Calculated properties

[DFT-PBEsol] zinc metastannate (ZnSnO3) in R32, rhombohedral: computed max. energy gap near EF = 1.133 eV, computed energy separation between the highest filled and lowest empty states = 1.133 eV [experimental value: ZnSnO3 (phase not stated): band gap 3.5 eV (1e+20 carriers per cm³)]
[DFT (r2SCAN)] Sc3Co2Si3 in Cmcm, Zn substituting for Si (next to 3 Co, 5 Sc and 1 Si), 1 in 18: substitution energy = 1.50 eV
[DFT-PBEsol] SrAgAl6 in P4/mmm, tetragonal, neutral strontium vacancy defect, 32-atom host supercell, chemical potentials taken from the elemental phases: formation energy = 2.99 eV
[hybrid DFT (HSE06)] Sc3In3TiSe8 in R-3m, rhombohedral, cadmium dopant on an indium site, substituted fraction x = 1/6 (remark: doubtful: the moment doesn't fit the electron count, so bands are partly filled on this k-mesh): computed max. energy gap near EF = 0.520 eV, computed energy separation between the highest filled and lowest empty states = 0.000 eV, net spin magnetic moment per cell = 1.25 μB, max. atomic spin moment ms = 0.719 μB
[DFT-PBEsol] ordered MgSe0.5Te0.5 in R-3m, rhombohedral: orientationally averaged effective hole mass (harmonic average) = 0.299 m0, arithmetic mean of the Voigt and Reuss shear moduli = 37.58 GPa, VRH-averaged elastic modulus E = 92.40 GPa, elastic stiffness coefficient c11 = 106.0 GPa, elastic stiffness coefficient c12 = 31.50 GPa
[MS2] GaAl2As3 in P3m1, (11-20) surface, 8.0 Å film: computed direct band gap = 1.661 eV
[HISS] SrIrGe2 in C2/c, monoclinic, calcium dopant on a strontium site, substituted fraction x = 1/8: density of states N(E) averaged over approximately EF ± 0.4 eV = 0.352 states/eV per atom
[SCAN] RaPdO2 in Cmcm, orthorhombic, neutral palladium vacancy defect, 32-atom host supercell, chemical potentials taken from the elemental phases (remark: doubtful: it includes the strain energy of another functional's geometry): formation energy = 1.31 eV
[DFT (r2SCAN)] Ru2IrCo4 in R3m, rhombohedral (remark: doubtful): lowest ω_opt(Γ) (< 0 if imaginary) = 55.31 1/cm
[hybrid DFT (HSE06)] InGa3N2As2 in Cm, monoclinic: density of states N(E) averaged over approximately EF ± 0.2 eV = 0.134 states/eV per atom
[DFT-PBEsol] L12 Ni3Ge, scandium dopant on a nickel site, substituted fraction x = 1/24: density of states N(E) averaged over approximately EF ± 0.4 eV = 0.586 states/eV per atom
[DFT (r2SCAN)] InCrO3 (0001) surface in R-3, rhombohedral, 9.4 Å thick film: electron affinity (EA) = 3.31 eV